orthorhombic BaF5Tl in #57 / r2SCAN+rVV10 / formation energy -2.98 eV per atom
monoclinic GeIrO4 in #14 / r²SCAN / formation energy -1.35 eV per atom
tetragonal Fe6Ge6H8Hf7 in #139 / r²SCAN / formation energy -0.42 eV per atom
NiNbF8 in P1 / r2SCAN+U+rVV10 / formation energy -2.73 eV per atom
Ru2OBr2Cl4 in Cm / r2SCAN+rVV10 / formation energy -0.74 eV per atom
orthorhombic Eu2Si in #62 / r²SCAN / formation energy -0.54 eV per atom
trigonal manganese dioxide in #162 / r²SCAN / formation energy -1.94 eV per atom; vs experiment: MnO2 (phase not stated): formation enthalpy -518 kJ/mol (298 K)
trigonal BiHgLiSnSr2 in #156 / r²SCAN / formation energy -0.81 eV per atom
orthorhombic FeO6Sc2Y in #33 / r2SCAN+U / formation energy -3.36 eV per atom
orthorhombic Au7Nb in #47 / r²SCAN / formation energy -0.02 eV per atom
monoclinic Te5Zr2 in #12 / r2SCAN+rVV10 / formation energy -0.91 eV per atom
Cs4InSn2Bi in C2/c / r²SCAN / formation energy -0.41 eV per atom
trigonal CuGe3 in #164 / r²SCAN / formation energy 0.07 eV per atom
triclinic Ge2O4Sr in #2 / r²SCAN / formation energy -2.15 eV per atom
monoclinic SiTa in #13 / r²SCAN / formation energy -0.48 eV per atom
Sr4S3 in P-3m1 / r²SCAN / formation energy -2.11 eV per atom
tetragonal Mo2O4Sr in #141 / r2SCAN+U / formation energy -2.30 eV per atom
β-tantalum oxynitride / B3LYP / formation energy -2.11 eV per atom
orthorhombic IrMn11Pd6 in #25 / r²SCAN / formation energy -0.35 eV per atom
tetragonal ordered K0.5Na0.5Ba0.5Sr0.5Ir3Ge3 in #99 / r²SCAN / formation energy -0.58 eV per atom
orthorhombic Ga3LaN4 in #61, spin-unpolarized / r²SCAN / formation energy -0.73 eV per atom
PtGeO4 in P-421m, no spin / r²SCAN / formation energy -1.22 eV per atom
trigonal Li2Si in #152, spin-unpolarized / r²SCAN / formation energy -0.06 eV per atom
tetragonal Cu3GaIr4Os2S16Ta2 in #121 / HSE / formation energy -0.65 eV per atom
orthorhombic Al12Na9Ni7O36 in #38 / r²SCAN / formation energy -2.23 eV per atom
triclinic ordered ThHf0.5Zr1.5Se3S3 in #2 / r2SCAN+rVV10 / formation energy -1.72 eV per atom
orthorhombic Ag2CdCs4CuF12 in #47 / r2SCAN+U+rVV10 / formation energy -2.33 eV per atom
Mg2MnSnO6 in R-3 / r2SCAN+U+rVV10 / formation energy -2.37 eV per atom
tetragonal Ag2BeSe4Sn in #82 / r2SCAN+rVV10 / formation energy -0.43 eV per atom
orthorhombic cobalt monogermanide in #62 / r²SCAN / formation energy -0.11 eV per atom
Y2NiSiO6 in P21/c / r2SCAN+U / formation energy -3.17 eV per atom
trigonal As2Cr2Sc in #164 / r2SCAN+rVV10 / formation energy -0.75 eV per atom